DFT-PBE gives BaSrTiMnO₆ (Pmmm, #47) (remark: doubtful: it includes the strain energy of another functional's geometry) a ΔH_mix relative to Sr₂TiMnO₆ (P4/mmm) and Ba₂TiMnO₆ (P4/mmm) of 5.685 meV/atom.